When barium palladium nickel antimonide (Ba2PdNiSb2) (space group P-6m2) is calculated with DFT-r2SCAN, the formation energy is -0.9 eV/atom.

We ran SevenNet-l3i5 (machine-learned potential) on Co2PtNi (space group Amm2) and found that its shear modulus (Hill average) is 58.75 GPa, its Young's modulus (Hill average) is 161.9 GPa, its Poisson's ratio (Hill average) is 0.378, its longitudinal speed of sound in a polycrystal is 4.853 km/s, its transverse speed of sound in a polycrystal is 2.152 km/s and its elastic Debye temperature is 314.4 K.

When potassium zinc cobalt hydride (KZnCoH6) (space group P312) is calculated with SevenNet-0+D3(BJ) (machine-learned potential) (remark: doubtful), the formation energy is -0.2 eV/atom.

When intermetallic HfIr2Cu (space group P4/mmm) is calculated with DFT-r2SCAN, the volume is 15 Å³/atom.

We ran DFT-r2SCAN on barium strontium calcium oxide (BaSr2Ca3O6) (space group C2) and found that its hole mass (harmonic mean over directions) is 2.466 m_e.

We ran vdW-DF-cx on NbSnS2Se2 (space group P-3m1) (biaxially strained by +0.5% in the (0001) plane) and found that its density of states within about 0.2 eV of the Fermi level is 0.387 states/eV per atom.

We ran DFT-HSE06 on strontium tantalum oxide (Sr2TaO4) (space group I4/mmm) (ε_[100] = +3%, uniaxial) and found that its density of states within about 0.2 eV of the Fermi level is 0.245 states/eV per atom.

When CsBH2F2 (space group P1) is calculated with DFT-r2SCAN, the volume is 17 Å³/atom.